{"compound": "MgGeN2", "space_group": "R3m", "system": "+1% biaxial strain in the (10-10) plane", "method": "PET-OMat-S (machine-learned potential)", "cell volume per atom [Å^3/atom]": 12.5}
{"compound": "AlIn2P2As", "space_group": "P-3m1, No. 164", "method": "PET-MAD-S 1.6 (machine-learned potential)", "incompressibility [GPa]": 82}
{"compound": "InCd2AgS4", "space_group": "I-42m, No. 121", "method": "DFT-LDA", "Debye characteristic temperature from elastic data [K]": 218.1}
{"compound": "YLaC4", "space_group": "Cmmm, No. 65", "method": "r2SCAN meta-GGA", "electronic density of states near the Fermi level (within about 0.4 eV) [states/eV per atom]": 0.298, "highest Γ-point phonon frequency of the simulation cell [1/cm]": 1709, "enthalpy of mixing ΔH_mix from the I4/mmm end members YC2 and LaC2 [meV per atom]": 49.42}
{"compound": "PtGe2", "space_group": "Fm-3m, No. 225", "system": "keeping the PtSn2 lattice", "method": "MACE-MPA-0 (machine-learned potential)", "frequency of the lowest Γ-point optical mode (negative values denote imaginary frequencies) [1/cm]": 76.64}
{"compound": "Na2SrPbI6", "space_group": "R3", "method": "DFT (PBEsol)", "remark": "without LO-TO splitting", "top zone-centre optical mode [1/cm]": 141}
{"compound": "CaGeN", "space_group": "P4/nmm, No. 129", "system": "[001] axis strained uniaxially by +3%", "method": "HSE06 hybrid DFT", "remark": "without LO-TO splitting", "top zone-centre optical mode [1/cm]": 713}
{"compound": "Cd2SSe", "space_group": "P-4m2", "system": "+4.5% biaxial strain in the (110) plane, other dimensions held", "method": "GW (G₀W₀@HSE06)", "calculated VBM–CBM gap [eV]": 1.67}